compound & symmetry & case & method & remark & ΔH$_{f}$ [eV atom⁻¹] \\
\hline
trigonal HfZnF$_{6}$ & P$\bar{3}$1c & - & SevenNet-0 (machine-learned potential) & - & -3.22 \\
rhombohedral CrTi$_{3}$Te$_{6}$ & R$\bar{3}$ & - & DFT (r2SCAN) & - & -0.76 \\
monoclinic C$_{10}$H$_{10}$Cl$_{4}$N$_{2}$Zn & P2$_{1}$/c & - & r2SCAN+D3(BJ) & - & -0.35 \\
rhombohedral Cu$_{3}$Ca$_{2}$As & R$\bar{3}$m & - & DFT (LDA) & doubtful: it includes the strain energy of another functional's geometry & -0.31 \\
orthorhombic Au$_{2}$RbAs & Cmcm & - & DFT-PBEsol & - & -0.24 \\
tetragonal Ag$_{2}$Pd$_{5}$Te & I4mm & - & mBEEF & doubtful: it includes the strain energy of another functional's geometry & -0.19 \\
cubic In$_{3}$Ca & Pm$\bar{3}$m & - & DFT (r2SCAN) & - & -0.40 \\
trigonal WTa$_{2}$S$_{2}$Se$_{4}$ & P3m1 & - & vdW-DF2 & - & -0.72 \\
rhombohedral PbPdI$_{6}$ & R$\bar{3}$m & - & BEEF-vdW & - & -0.51 \\
PtPd2Al & P4/mmm & - & DFT (LDA) & - & -0.66 \\
TiV3In2C2 & P3m1 & - & SevenNet-0 (machine-learned potential) & - & -0.48 \\
trigonal ZrHf$_{2}$SiC$_{4}$ & P3m1 & P3m1 order with 10% unlike pairs & rVV10 & doubtful: it includes the strain energy of another functional's geometry & -0.23 \\
orthorhombic SnAgCa$_{4}$N$_{2}$ & Amm2 & - & PET-OMAD-S (machine-learned potential) & - & -0.76 \\
Cr4Ga & I4/m & - & DFT (LDA) & doubtful: it includes the strain energy of another functional's geometry & -0.01 \\
rhombohedral Zn$_{2}$Cd$_{3}$Se$_{4}$Te & R3m & - & r2SCAN+rVV10 & - & -0.66 \\
monoclinic InSc$_{6}$LaN$_{8}$ & C2/m & - & DFT-PBEsol & - & -1.60 \\
CsHgScCl6 & P312 & - & hybrid DFT (HSE06) & - & -1.75 \\
tetragonal In$_{4}$PdPt & P4/mmm & - & DFT-PBEsol & - & -0.45 \\
trigonal Mo$_{3}$NbSe$_{7}$Te & P3m1 & - & DFT (LDA) & doubtful: it includes the strain energy of another functional's geometry & -0.70 \\
orthorhombic Co$_{4}$Zr$_{6}$Si$_{3}$Ge$_{3}$ & Amm2 & - & DFT-PBEsol & - & -0.87 \\
MnCo3Al2 & P-3m1 & - & DFT (LDA) & doubtful: it includes the strain energy of another functional's geometry & -0.41 \\
CrGe2 & P6222 & - & DFT-PBEsol & doubtful: it includes the strain energy of another functional's geometry & 0.05 \\
Na4LiI5 & R-3m & - & SevenNet-0 (machine-learned potential) & - & -1.37 \\
trigonal AlGa$_{3}$Se$_{2}$S$_{2}$ & P3m1 & - & PBEsol+D3(BJ) & doubtful: it includes the strain energy of another functional's geometry & -0.68 \\